Calculated properties

the gas-phase dipolar dissociation e⁻ + ScCl₃(C₂H₄) → ScCl₃⁻ + C₂H₄⁺ + e⁻ was studied in PBE0-D3(BJ)//ωB97X-D3(BJ) (remark: not checked against measurements), where its thermochemical onset at 0 K equals 9.18 eV. the reaction POCl₃(g) + e⁻ → PCl₃⁻(g) + O(g) was studied in r2SCAN-D4//ωB97X-D3(BJ) (remark: not checked against measurements), where its thermochemical onset at 0 K equals 3.87 eV.